DFT results

| formula | case | method | remark | result |
|---|---|---|---|---|
| [11̄0]-axis Σ11 (332) symmetric tilt CSL boundary with aluminum solute atoms in body-centred cubic molybdenum | sitting substitutionally on Mo positions, solute excess counted as 4.3 solute atoms per nm² | PBEsol + Landauer transport | the same calculation in r2SCAN missed its lab check on pure metals' clean boundaries; may not be converged | increase in resistance-area product over the clean boundary -0.044 fΩ m²; resistance-area product 0.841 fΩ m²; mean electron reflection probability 51.2 %; conductance per area from the Landauer formula 0.6084 ×10¹⁵ S/m² |
| S at the Σ9 (111)/(-1-15)[1-10] asymmetric tilt grain boundary in fcc Cu | sitting substitutionally on Cu positions, solute excess counted as 3.01 solute atoms per nm² | PBEsol + Landauer transport | the same calculation in r2SCAN missed its lab check on pure metals' clean boundaries; a lower structure may exist; may not be converged | increase in resistance-area product over the clean boundary 0.218 fΩ m²; resistance-area product 0.361 fΩ m²; electron reflection coefficient R (mean), (111) side incidence 28.3 %; electron reflection coefficient R (mean), (1̄1̄5) side incidence 29.5 %; conductance per area from the Landauer formula 0.7989 ×10¹⁵ S/m² |
| N at the Σ7 STGB (boundary plane (213̄0), tilt axis [0001]) in hcp Ru | at interstitial sites, 1.64 atoms nm⁻² of solute | LAK + Landauer transport | the same calculation in r2SCAN missed its lab check on pure metals' clean boundaries; may not be converged | increase in resistance-area product over the clean boundary 0.098 fΩ m²; resistance-area product 0.677 fΩ m²; mean electron reflection probability 49.9 %; conductance per area from the Landauer formula 0.7365 ×10¹⁵ S/m² |
| Zn on the Sc site at the Σ5 (210)[001] symmetric tilt grain boundary of L1_2 Al₃Sc | areal solute density 2.68 atoms/nm² | LAK + Landauer transport | the same calculation in r2SCAN missed its lab check on pure metals' clean boundaries; may not be converged | increase in resistance-area product over the clean boundary 0.56 fΩ m²; resistance-area product 2.12 fΩ m²; mean electron reflection probability 54.9 %; conductance per area from the Landauer formula 0.2590 ×10¹⁵ S/m² |
| 52.2°-misoriented bicrystal of CsCl-type NiAl with Al replaced by Ni at the asymmetric Σ75 (3 4̄ 0)/(2 1̄1 10) interface | energetically preferred among the arrangements tried, N_antisite/A = 3.25 nm⁻² | PBEsol + Landauer transport | the same calculation in r2SCAN missed its lab check on pure metals' clean boundaries; includes any change in the boundary's own structure; may depend on the cell's size; may not be converged | increase in resistance-area product over the clean boundary 0.028 fΩ m² |
| CsCl-type RuAl bicrystal with Cl-for-Al substitution at its Σ5 (310)[001] symmetric tilt boundary | areal solute density 3.55 atoms/nm² | PBEsol + Landauer transport | the same calculation in r2SCAN missed its lab check on pure metals' clean boundaries; the functionals differ widely on the added resistance | increase in resistance-area product over the clean boundary 0.040 fΩ m²; resistance-area product 2.27 fΩ m²; mean electron reflection probability 74.9 %; conductance per area from the Landauer formula 0.3294 ×10¹⁵ S/m² |
| sulfur at the symmetric [1̄11] tilt boundary Σ7 (321) of fcc iridium | sitting substitutionally on Ir positions, solute excess counted as 3.62 solute atoms per nm² | PBEsol + SOC + Landauer transport | the same calculation in r2SCAN missed its lab check on pure metals' clean boundaries; the solute changed the boundary's structure; may not be converged | increase in resistance-area product over the clean boundary 0.031 fΩ m²; resistance-area product 0.773 fΩ m²; mean electron reflection probability 59.6 %; conductance per area from the Landauer formula 0.7710 ×10¹⁵ S/m² |
| Mn at the Σ3(111)[11̄0] symmetric tilt CTB of fcc Rh | sitting substitutionally on Rh positions, solute excess counted as 5.33 solute atoms per nm² | r2SCAN + Landauer transport | this method missed its lab check on pure metals' clean boundaries; what a magnetic solute adds depends strongly on the functional; may not be converged | increase in resistance-area product over the clean boundary 0.256 fΩ m²; resistance-area product 0.330 fΩ m²; mean electron reflection probability 42.3 %; conductance per area from the Landauer formula 1.281 ×10¹⁵ S/m² |